## isolated Ti(ads) on biaxially strained Ir(111) (ε = −3%, compressive)
PBEsol results
remark: the same calculation in r2SCAN+rVV10 missed its lab check on metal adatoms
energy of adsorption from the free atom (negative for stable adsorption): -6.881 eV

## lone Si adatom on an octahedrally coordinated (1T) PtS2 monolayer
rev-vdW-DF2 results
remark: not checked against measurements
energy of adsorption from the free atom (negative for stable adsorption): -2.329 eV

## isolated Al(ads) on biaxially strained Ti(0001) (ε = −3%, compressive)
r²SCAN+rVV10 results
remark: this method missed its lab check on metal adatoms; the clean slab's structure differs between functionals
energy of adsorption from the free atom (negative for stable adsorption): -3.970 eV

## isolated In adatom on clean β-Mo2N(001)
r²SCAN+rVV10 results
remark: this method missed its lab check on metal adatoms; the slab's magnetism may be an artefact
energy of adsorption from the free atom (negative for stable adsorption): -3.136 eV

## isolated Co_ad on Pt(111) (biaxial tension, ε = 1.5%)
r²SCAN+rVV10 results
remark: this method missed its lab check on metal adatoms; the slab's magnetism may be an artefact
energy of adsorption from the free atom (negative for stable adsorption): -4.222 eV

## a single Mo adatom on Al(111) with Cu in a quarter of its top layer
RPBE results
remark: the same calculation in r2SCAN+rVV10 missed its lab check on metal adatoms; the adatom is metastable, as it's lower once it enters or rearranges the surface; the adatom is partly embedded, or the surface buckles under it; functionals disagree on its spin; the added element's arrangement is assumed
energy of adsorption from the free atom (negative for stable adsorption): -3.383 eV

## single adatom of Al on a one-layer-thick WS2 sheet
PBEsol results
remark: the same calculation in r2SCAN+rVV10 missed its lab check on metal adatoms
energy of adsorption from the free atom (negative for stable adsorption): -1.321 eV

## single Co adatom on Mo(110) with Ir in a quarter of its top layer
RPBE results
remark: the same calculation in r2SCAN+rVV10 missed its lab check on metal adatoms; the added element's arrangement is assumed
energy of adsorption from the free atom (negative for stable adsorption): -3.936 eV